rVV10 gives Bi2SbGaS6 in R3m (at 3 GPa) a computed bandgap of 0.25 eV.
DFT-HSE06 gives Co₂Mn in I4/mcm a computed bandgap of 0.00 eV.
DFT-PBEsol gives Mn4Ni in I4/m a computed bandgap of 0.00 eV.
PBEsol+U gives YScCu₂O₄ in P3̄m1 (under biaxial strain of -1.2% in the (0001) plane) a computed bandgap of 2.74 eV.